DFT results

[PBEsol] Pb3Sn2Se2Te3 (space group Imm2), (010) surface, 6.3 Å film: calculated band-gap energy = 0.67 eV
[PBEsol] Ca2AsCl (space group P3m1), neutral Ca vacancy (V(Ca)) (4-fold site), +1.5% biaxial strain in the (0001) plane of the ordered structure, 36-atom supercell, referenced to the pure elements (remark: doubtful): formation energy E_f = 4.60 eV
[HSE06@PBE] Na3As-type Li3P(11-20), 10.6 Å thick layer: calculated minimum direct energy gap = 1.619 eV
[PBE] Fe2SeTe (space group P-6m2), substitutional Cl impurity at the Se site (Cl(Se)), 1 in every 8 substituted: electronic DOS in a window of about ±0.4 eV centered on the Fermi energy = 1.063 states/eV per atom, spin polarization ratio near the Fermi energy = -46.85 %, M_tot per cell = 36.71 μB, maximum spin magnetic moment on a single atom = 2.444 μB